Computed values

At the MACE-MPA-0 (machine-learned potential) level, PtPd<sub>2</sub>Ni<sub>4</sub> (R3m) shows a bulk modulus of 196 GPa.

According to PBEsol, CdZn<sub>2</sub>SSe<sub>2</sub> (I-4m2) has a bulk modulus of 64 GPa.

According to PET-OMAD-S (machine-learned potential), Cu8Au (Immm) has a bulk modulus of 154 GPa.

At the PET-MAD-S 1.6+D3(BJ) (machine-learned potential) level, ordered BeHg<sub>0.5</sub>Zn<sub>1.5</sub>S<sub>3</sub> (C2) shows a bulk modulus of 79 GPa.

At the PBEsol level, Li2InSbSe4 (I-4m2) shows a bulk modulus of 47 GPa.

At the SevenNet-0 (machine-learned potential) level, AgCu<sub>5</sub> (P4/mmm) shows a bulk modulus of 128 GPa.

At the r²SCAN level, Ca<sub>3</sub>FeO (Pm-3m) shows a bulk modulus of 48 GPa.

According to PBEsol, TiBi<sub>2</sub> (Fddd) has a bulk modulus of 82 GPa.

According to r2SCAN+D3(BJ), Ga<sub>2</sub>S<sub>5</sub> (C2/m) has a bulk modulus of 25 GPa.

At the PET-OMat-S (machine-learned potential) level, Sc<sub>2</sub>TiZn<sub>6</sub> (P6/mmm) shows a bulk modulus of 82 GPa.

At the SevenNet-l3i5 (machine-learned potential) level, Zr<sub>4</sub>CuSe<sub>4</sub>S<sub>4</sub> (F-43m) shows a bulk modulus of 59 GPa.

According to PBEsol, ordered CsRbTe<sub>0.25</sub>Se<sub>0.75</sub> (I4mm) has a bulk modulus of 14 GPa.

According to MACE-MPA-0 (machine-learned potential), Ba4BiI5 (Immm) has a bulk modulus of 16 GPa.

At the PBEsol level, RaCoO<sub>6</sub>At (P312) shows a bulk modulus of 93 GPa.

According to PET-OMAD-S (machine-learned potential), Ca<sub>3</sub>GeN<sub>3</sub> (R-3) has a bulk modulus of 92 GPa.

According to PET-OMat-S (machine-learned potential), ordered Ta<sub>0.5</sub>Nb<sub>0.5</sub>CrMo<sub>4</sub> (C2/m) has a bulk modulus of 232 GPa.

According to MACE-MPA-0 (machine-learned potential), Ru<sub>2</sub>Co<sub>3</sub>Ni<sub>2</sub> (Cm) has a bulk modulus of 224 GPa.

At the PET-OMat-S (machine-learned potential) level, FeZn<sub>2</sub>Al<sub>3</sub>Ga<sub>3</sub> (P-62m) shows a bulk modulus of 75 GPa.

According to PET-OMat-S+D3(BJ) (machine-learned potential), Hf2ZrTiPt4S16 (C2/m) has a bulk modulus of 43 GPa.

According to PBEsol, Cu<sub>6</sub>InO<sub>8</sub> (Fm-3m) has a bulk modulus of 149 GPa.

At the PBEsol level, HgSn3SbAs (P21/m) shows a bulk modulus of 54 GPa.

At the r²SCAN level, barium zincate (BaZnO<sub>2</sub>) (P3<sub>1</sub>21) shows a bulk modulus of 93 GPa.

At the PET-OMat-S (machine-learned potential) level, IrPtTe<sub>6</sub> (R-3) shows a bulk modulus of 68 GPa.

At the r²SCAN level, ordered Cs<sub>1.5</sub>K<sub>0.5</sub>AgAs (Pm) shows a bulk modulus of 19 GPa.